Computed values

Within r²SCAN+rVV10, C9H11ClCuN6 (space group Pmn21) is found to have a Cl quadrupolar coupling magnitude of 3.72 MHz and a Cl NQR frequency ν_NQR (highest line) of 2.03 MHz.

La2MgRuO6 (space group R-3) was studied in HSE06, where its calculated band gap equals 1.90 eV.

Within r2SCAN, ReB2-type MnB2 is found to have a shortest B–B distance of 1.75 Å and a distance between the nearest manganese and boron atoms of 2.09 Å.

Within r2SCAN, Sc5Rh6Cu (space group Immm) is found to have a L* of 75, a CIELAB a* of 1, a b* coordinate in CIELAB colour space of 10 and a chroma in the CIE L*a*b* colour space of 10.